An ordered monolayer of the thiol C6H6S (R-SH → RS* + ½ H2, R = phenyl) on adsorbate-free Ni(111) surface (4.81 molecules per square nanometre, with 2 in the computational cell) was studied in BEEF-vdW on rev-vdW-DF2 geometries (remark: not checked against measurements; uncertain by about 0.2 μB), where its coating-induced spin moment change of the ferromagnetic slab equals -0.3 μB per molecule.
Within BEEF-vdW on rev-vdW-DF2 geometries, an ordered monolayer of the phosphonic acid C10H6F17O3P (R-PO(OH)2 → RPO3* + H2, R = 1H,1H,2H,2H-perfluorodecyl) on adsorbate-free Co(0001) surface (2.72 molecules per square nanometre, with 1 in the computational cell) (remark: not checked against measurements; uncertain by about 0.2 μB) is found to have a coating-induced spin moment change of the ferromagnetic slab of 0.2 μB per molecule.